Simulation summary

## the gas-phase reaction Pb(NMe2)2 → PbH(NMe2) + MeN=CH2
PBE0-D3(BJ) results
remark: not checked against measurements
ΔH_rxn at 298 K: 114.1 kJ mol⁻¹
reaction entropy at a temperature of 298 K and a pressure of 1 bar: 166 J/(mol K)

## the gas-phase insertion SiCl(CH3)3 + SiH2 → CH3Si(CH3)2SiH2Cl
PBE0-D3(BJ)//ωB97X-D3(BJ) results
Δ_rH(298 K): -220.8 kJ mol⁻¹

## the gas-phase reaction EtCpH → cyclo[C(CHCH3)CHCHCHCH] + H2, EtCpH: 1-ethylcyclopentadiene
r2SCAN+rVV10//PBE0-D3(BJ) results
remark: not checked against measurements
Δ_rH(298 K): 101.1 kJ mol⁻¹

## homogeneous gas reaction in which Pt(PF3)3 oxidatively adds H2O to afford PtH(OH)(PF3)3
PBE0-D3(BJ)//ωB97X-D3(BJ) results
remark: the same calculation in ωB97M-V missed its lab check on transition metals' reaction enthalpies; a species has a lower, rearranged form
Δ_rH(298 K): 97.4 kJ mol⁻¹

## gas-phase silylation Ni(acac)2 + SiH4 → Ni(SiH3)(acac) + Hacac, Hacac: acetylacetone (enol), acac: acetylacetonate
r2SCAN-D4//ωB97X-D3(BJ) results
remark: not checked against measurements; a ground state's spin is unsure
Δ_rH(298 K): 141.1 kJ mol⁻¹

## gas-phase reaction Ir(C2H4)2Cp → Ir(C2H4)Cp + C2H4
ωB97M(2)//PBE0-D3(BJ) results
remark: not checked against measurements
Δ_rH(298 K): 217.5 kJ mol⁻¹

## gas-phase reaction InMe2(dmp) + H2O → InMe(OH)(dmp) + CH4, dmp: 3-dimethylaminopropyl
ωB97M(2)//PBE0-D3(BJ) results
remark: not checked against measurements
ΔH_rxn at 298 K: -76.0 kJ mol⁻¹

## gas-phase reaction Ga(OEt)3 + H2S → Ga(OEt)2(SH) + EtOH
ωB97M-V//PBE0-D3(BJ) results
remark: not checked against measurements
ΔH_rxn at 298 K: -32.9 kJ mol⁻¹
ΔG_rxn at 298 K and 1 bar: -42 kJ mol⁻¹
ΔG_rxn at 500 K and 1 bar: -50 kJ mol⁻¹
ΔG_rxn at 700 K and 1 bar: -58 kJ mol⁻¹

## homogeneous gas reaction in which RhCl3 oxidatively adds NH3 to afford RhH(NH2)Cl3
CCSD(T)//ωB97X-D3(BJ) results
remark: the same calculation in ωB97M-V missed its lab check on transition metals' reaction enthalpies; a ground state's spin is unsure; a large T1 diagnostic; a species has a lower, rearranged form
Δ_rH(298 K): 36.2 kJ mol⁻¹

## protonolysis reaction SiHCl3(g) + HN(CH3)2(g) → SiCl3N(CH3)2(g) + H2(g)
ωB97M-V//ωB97X-D3(BJ) results
Δ_rH(298 K): -68.0 kJ mol⁻¹
Gibbs free energy of reaction at 100 °C and 1 bar: -52.5 kJ mol⁻¹
Gibbs free energy of reaction at 200 °C and 1 bar: -48.2 kJ mol⁻¹
Gibbs free energy of reaction at 300 °C and 1 bar: -44.3 kJ mol⁻¹
Gibbs free energy of reaction at 400 °C and 1 bar: -40.7 kJ mol⁻¹

## gas-phase reaction Mo(OtBu)6 + NH3 → Mo(NH2)(OtBu)5 + tBuOH
PBE0-D3(BJ) results
remark: not checked against measurements
ΔH_rxn at 298 K: 37.4 kJ mol⁻¹
reaction entropy at a temperature of 298 K and a pressure of 1 bar: 42 J/(mol K)

## gas-phase reaction WF6 + cyclo[OSiH2OSiH2OSiH2OSiH2] → W(OSiH2OSiH2OSiH2OSiH2F)F5, second reactant: a molecular model of a siloxane ring of four Si; surface modeled: silica
ωB97M-V//ωB97X-D3(BJ) results
remark: not checked against measurements
Δ_rH(298 K): -57.1 kJ mol⁻¹
Gibbs free energy of reaction at 100 °C and 1 bar: -2.7 kJ mol⁻¹
Gibbs free energy of reaction at 200 °C and 1 bar: 13.0 kJ mol⁻¹
Gibbs free energy of reaction at 300 °C and 1 bar: 28.7 kJ mol⁻¹
Gibbs free energy of reaction at 400 °C and 1 bar: 44.4 kJ mol⁻¹

## homogeneous gas reaction in which NbBr5 and Zn(C2H5)2 swap ligands to yield Nb(C2H5)Br4 and Zn(C2H5)Br
r2SCAN-D4//ωB97X-D3(BJ) results
remark: not checked against measurements
Δ_rH(298 K): -60.3 kJ mol⁻¹

## gas-phase protolysis MoCp(CO)2(NO) + HCOOH → Mo(HCOO)(CO)2(NO) + CpH
CCSD(T)//ωB97X-D3(BJ) results
remark: the same calculation in ωB97M-V missed its lab check on transition metals' reaction enthalpies
Δ_rH(298 K): 100.8 kJ mol⁻¹

## gas-phase reaction Al(Me-amd)(CH3)2 → Al(CH3)2 + Me-amd, Me-amd: N,N'-dimethylacetamidinate
ωB97M(2)//PBE0-D3(BJ) results
remark: not checked against measurements
Δ_rH(298 K): 505.1 kJ mol⁻¹

## gas-phase reaction Rh(EtCp)(C2H4)2 + NH3 → Rh(NH2)(C2H4)2 + EtCpH
PBE0-D3(BJ) results
remark: not checked against measurements
ΔH_rxn at 298 K: 206.1 kJ mol⁻¹
reaction entropy at a temperature of 298 K and a pressure of 1 bar: 48 J/(mol K)

## gas-phase reaction MoCl4(thf)2 + SiH4 → MoHCl3(thf)2 + SiH3Cl, thf: tetrahydrofuran
PBE0-D3(BJ) results
remark: not checked against measurements
ΔH_rxn at 298 K: 41.2 kJ mol⁻¹
reaction entropy at a temperature of 298 K and a pressure of 1 bar: 39 J/(mol K)

## gas-phase reaction HfI4 + Si(CH3)(OSiH3)3 → Hf(CH3)I3 + SiI(OSiH3)3, second reactant: a molecular model of a methyl; surface modeled: a low-k organosilicate
CCSD(T)//ωB97X-D3(BJ) results
remark: not checked against measurements
Δ_rH(298 K): 105.5 kJ mol⁻¹

## gas-phase silylation reaction SiH3I + SiH4 → Si2H6 + HI
PW6B95-D3(BJ)//ωB97X-D3(BJ) results
remark: not checked against measurements
Δ_rH(298 K): 75.7 kJ mol⁻¹

## the gas-phase protolysis NbI5 + CH3OH → Nb(CH3O)I4 + HI
CCSD(T)//ωB97X-D3(BJ) results
remark: the same calculation in ωB97M-V missed its lab check on transition metals' reaction enthalpies
Δ_rH(298 K): -45.3 kJ mol⁻¹

## homogeneous gas reaction in which Pt(CH2CHCH2)2 oxidatively adds NH3 to afford PtH(CH2CHCH2)2(NH2)
ωB97M-V//ωB97X-D3(BJ) results
remark: this method missed its lab check on transition metals' reaction enthalpies
Δ_rH(298 K): 129.5 kJ mol⁻¹
Gibbs free energy of reaction at 100 °C and 1 bar: 184.0 kJ mol⁻¹
Gibbs free energy of reaction at 200 °C and 1 bar: 198.4 kJ mol⁻¹
Gibbs free energy of reaction at 300 °C and 1 bar: 212.6 kJ mol⁻¹
Gibbs free energy of reaction at 400 °C and 1 bar: 226.6 kJ mol⁻¹

## gas-phase abstraction Ta((CH3)3CN)(N(CH3)2)3 + H → Ta(CH3C(CH2)(CH3)N)(N(CH3)2)3 + H2
r2SCAN-D4//ωB97X-D3(BJ) results
remark: the same calculation in ωB97M-V missed its lab check on transition metals' reaction enthalpies
Δ_rH(298 K): -21.0 kJ mol⁻¹

## the gas-phase ligand exchange Rh(CH2CHCH2)(CO)2 + AlH3 → RhH(CO)2 + AlH2(CH2CHCH2)
PBE0-D3(BJ)//ωB97X-D3(BJ) results
remark: not checked against measurements
Δ_rH(298 K): 86.4 kJ mol⁻¹

## gas-phase reaction MoBr4 + H2 → MoHBr3 + HBr
r2SCAN-D4//PBE0-D3(BJ) results
remark: not checked against measurements
ΔH_rxn at 298 K: 120.5 kJ mol⁻¹